First-principles data

1. TlAuI6 [C2/m], (100) surface, 14.4 Å film: DFT-r2SCAN E$_{vac}$ − E$_{CBM}$ 5.02 eV
2. CsRbPdSe$_{2}$ [Imm2, No. 44], (100) face, t$_{film}$ = 7.6 Å: DFT-PBEsol E$_{vac}$ − E$_{CBM}$ 2.37 eV
3. SrCF [C2/m, No. 12], (010) face, t$_{film}$ = 8.1 Å: r2SCAN+rVV10 E$_{vac}$ − E$_{CBM}$ 1.18 eV
4. Ca$_{4}$PBr$_{5}$ [C2/m, No. 12], (010) face, t$_{film}$ = 6.2 Å: DFT-PBEsol E$_{vac}$ − E$_{CBM}$ 2.90 eV
5. ZrTi2SnSe8, neutral Se vacancy (next to 1 Sn and 2 Ti) in a sheet, 24-atom cell: mTASK (remark: doubtful) E$_{vac}$ − E$_{CBM}$ 4.87 eV
6. TiSe2 [Fd-3m], (001) surface, 5.0 Å film: HISS E$_{vac}$ − E$_{CBM}$ 4.76 eV
7. Ba$_{2}$AuP, (110) surface slab, about 8 Å thick, orientation given in the ordered crystal's axes, with arsenic in place of the outermost phosphorus: DFT (LDA) E$_{vac}$ − E$_{CBM}$ 3.12 eV
8. NaAlPo$_{2}$ [I4/mcm, No. 140], (101) face, t$_{film}$ = 5.3 Å: mBEEF E$_{vac}$ − E$_{CBM}$ 3.01 eV
9. BaPdS$_{2}$, (110) surface slab, around 11 angstroms thick, outermost barium swapped out for strontium: DFT-HSE06 E$_{vac}$ − E$_{CBM}$ 3.02 eV
10. PdSe$_{6}$I$_{2}$, 2D sheet: DFT (LDA) E$_{vac}$ − E$_{CBM}$ 4.54 eV
11. Ti5Se4 [I4/m], (001) surface, 3.4 Å film: DFT (LDA) E$_{vac}$ − E$_{CBM}$ 3.80 eV
12. KGdTe$_{2}$ [R$\bar{3}$m, No. 166], (10$\bar{1}$0) face, t$_{film}$ = 7.7 Å: DFT-HSE06 E$_{vac}$ − E$_{CBM}$ 3.98 eV
13. SrCu$_{2}$SiS$_{4}$ [I$\bar{4}$2m, No. 121], (100) face, t$_{film}$ = 15.3 Å: DFT-HSE06 E$_{vac}$ − E$_{CBM}$ 3.05 eV
14. Ba$_{2}$HgPSb [P2$_{1}$/m, No. 11], (010) face, t$_{film}$ = 11.7 Å: DFT-PBEsol E$_{vac}$ − E$_{CBM}$ 3.15 eV
15. SnBiSe$_{3}$ [P2$_{1}$/m, No. 11], (010) face, t$_{film}$ = 8.1 Å: r2SCAN+SOC E$_{vac}$ − E$_{CBM}$ 4.13 eV
16. Ga3NP2 [I-4m2], (100) surface, 7.3 Å film: DFT-PBEsol E$_{vac}$ − E$_{CBM}$ 4.58 eV